Simulation summary

formula & symmetry & case & method & result \\
\hline
Al$_{2}$Cs$_{2}$P$_{2}$S (110) & #12 & 11.2 Å film & HISS+SOC & calculated bandgap 3.0 eV \\
GaIn$_{7}$P$_{7}$Sb & #8 & Ga$_{\mathrm{In}}^{×}$ (site 4 of 7), 32-atom cell & SG4 & calculated HOMO-LUMO energy gap ΔE$_{HL}$ 0.000 eV \\